Simulation summary

Task: estimate the PBEsol result for ordered Cd0.5Zn0.5O (P3m1) ((0001) plane strained biaxially by -2.4%).
Answer: min. optical phonon freq. at Γ (imag. as negative) 55.37 1/cm

Task: estimate the PET-OMat-S (machine-learned potential) result for tetrataenite (NiFe).
Answer: min. optical phonon freq. at Γ (imag. as negative) 203.4 1/cm